TiIrRhIn (I-4m2) by GGA-PBEsol => volume 15.3 Å³/atom